Computed values

Within DFT-r2SCAN, Cl on O's site next to interstitial O in alpha-Al2O3 in R-3c (charge -1) is found to have a Bader effective charge of an individual O atom at a distance of 0.2 Å from the defect center of -1.66 e, a Bader effective charge of an individual Al atom at a distance of 1.6 Å from the defect center of 2.50 e, a Bader effective charge of an individual Al atom at a distance of 1.8 Å from the defect center of 2.50 e, a Bader effective charge of an individual O atom at a distance of 2.0 Å from the defect center of -1.66 e, a Bader effective charge of an individual Al atom at a distance of 2.0 Å from the defect center of 2.52 e and a Bader effective charge of an individual Al atom at a distance of 2.1 Å from the defect center of 2.51 e.